Simulation summary

r2SCAN predicts that Pb2CuF6 [P21] has a net moment of 0.00 μB per atom. r2SCAN predicts that Na1 Pt6 Zn5 [I4/mmm] has a net moment of 0.00 μB per atom.